Within r2SCAN, the (21-30) facet of hexagonal HfTi2 (P6/mmm) is found to have a surface energy of 2.2 J/m².
Within r2SCAN, the (10-1) facet of monoclinic Hf5ZrC6 (C2/m) is found to have a surface energy of 1.8 J/m².